r2SCAN meta-GGA run on an O vacancy near the interface of amorphous HfO2 on amorphous In3GaZn2O8, 0.5 Å into the amorphous In3GaZn2O8 from interface 1, total charge 0, reaction: the O vacancy + H2 → 2 H on its cations (remark: one path at one site in one model; not checked against measurements) finished: energy of the initial state relative to the neutral site alone and H2 in the gas = 0.33 eV, energy of the transition state relative to the neutral site alone and H2 in the gas = 1.34 eV, energy of the final state relative to the neutral site alone and H2 in the gas = 0.38 eV
HSE06 on r2SCAN geometries run on amorphous oxide of Ga and Zn in the atomic ratio 1:1, Ga atom (neighbours O at 1.79, 1.83 and 1.85 Å; H at 1.70 Å; nearest metal Ga at 3.00 Å; 1.7 Å from the defect) at an O vacancy holding one H (charge 0; as H on metal; the missing O was bonded to 2 Ga and 1 Zn; nearest metals Ga at 1.6 Å, Ga at 1.9 Å, Zn at 2.5 Å, Zn at 3.0 Å and Zn at 3.3 Å) (remark: a learned potential made the glass; this form is never the stable one in HSE06) finished: net s spin on the atom (in its PAW sphere) = 0.011 electrons, net p spin on the atom (in its PAW sphere) = 0.027 electrons, net d spin on the atom (in its PAW sphere) = 0.007 electrons
ωB97M-V//ωB97X-D3(BJ) run on reaction GaH(NH3)⁺(g) → GaH⁺(g) + NH3(g) (remark: not checked against measurements) finished: dissociation energy at 0 K = 1.80 eV
RPBE//rev-vdW-DF2 run on *CH2CHCHCH2 + *O → *CH2CHCHCH + *OH on Ru(10-11) (remark: not checked against measurements) finished: reaction energy (each species adsorbed separately) = 0.32 eV